Simulation summary

Task: estimate the MACE-MPA-0 (machine-learned potential) result for Ag3Al4(11-20) (R3m) (5.8 Å film).
Answer: surface energy γ 0.80 J m⁻²

Q: What does PET-OMat-S (machine-learned potential) give for CaF2-type CoSi2(111) (15.5 Å film)?
A: The surface energy γ is 1.28 J m⁻².

Q: What does DFT-r2SCAN give for chalcopyrite CuGaSe2(110) (5.9 Å film) (remark: doubtful: it includes the strain energy of another functional's geometry)?
A: The surface energy γ is 0.41 J m⁻².

Task: estimate the DFT (LDA) result for TaNbCN(010) (Cm) (6.0 Å film) (remark: doubtful: it includes the strain energy of another functional's geometry).
Answer: surface energy γ 3.28 J m⁻²

Q: What does SevenNet-l3i5+D3(BJ) (machine-learned potential) give for ScAlO3(11-20) (R3m) (9.6 Å film)?
A: The surface energy γ is 1.66 J m⁻².

Q: What does SevenNet-0 (machine-learned potential) give for Ni3Au2(10-11) (R-3m) (9.4 Å film)?
A: The surface energy γ is 0.99 J m⁻².

Task: estimate the DFT (LDA) result for the (010) surface of CuAl2 (Cmmm) (5.8 Å film) (remark: doubtful: it includes the strain energy of another functional's geometry).
Answer: surface energy γ 1.33 J m⁻²

Task: estimate the DFT (LDA) result for Sc2VN3(10-10) (P-3m1) (10.5 Å film).
Answer: surface energy γ 2.88 J m⁻²

Task: estimate the MACE-MPA-0 (machine-learned potential) result for a (100)-oriented surface of VO2(R) (13.7 Å film).
Answer: surface energy γ 0.77 J m⁻²

Q: What does DFT-PBEsol give for Ta2NbCN2(010) (Amm2) (9.2 Å film) (remark: doubtful: it includes the strain energy of another functional's geometry)?
A: The surface energy γ is 3.56 J m⁻².

Q: What does DFT-PBEsol give for the (100) surface of TiMo6 (C2/m) (8.9 Å film)?
A: The surface energy γ is 3.29 J m⁻².

Task: estimate the PET-OMat-S (machine-learned potential) result for ordered Hf0.25Zr0.25Ti0.5O2(100) (I-4m2) (6.8 Å film).
Answer: surface energy γ 0.67 J m⁻²